Computed values

Within r2SCAN+rVV10, the etch step *HfF2 + HF(g) → *HfF2-F + H (on 1 O), where F is shared with Hf (HF splitting its H-F bond; once the site has reacted with 2 HF) on uncovered monoclinic HfO2 (001) (1.06 nm^2 surface supercell) (remark: the product is barely a minimum; the surface is metastable, as it has a lower form) is found to have a length of the new Hf-F bond in the product of 2.22 Å.